Simulation summary

We ran r²SCAN+rVV10 on the etch step (*Si)2(*SiCl)Si• + HF(g) → (*Si)2(*SiCl)SiF + H(g) (the dangling bond taking F from HF) on Si(100)-2×1 with the dangling bond of every dimer atom saturated by one Cl (in-plane cell area of 1.18 nm²) and found that its zero-point energy correction to the reaction energy from separated reactants to separated products is -0.17 eV.
We ran r²SCAN+rVV10 on the etch step (*Si)2GeF2 + F2(g) → (*Si)GeF3 + *SiF (F2 breaking the Ge-Si back bond; once the site has reacted with 1 F2) on Si0.5Ge0.5(100)-(2×1) slab with every dimer atom bonded to a single F (four-coordinate germanium site, initial bond distances 1.72 and 1.77 Å to fluorine, 2.39 and 2.40 Å to silicon, 1.22 nm² cell) (remark: one random arrangement of the alloy) and found that its difference in zero-point vibrational energy between the product and the separated reactants is 0.07 eV.